Nb2Se6Sn [C2/m] by r2SCAN+rVV10 => mean atomic volume 24.1 Å3/atom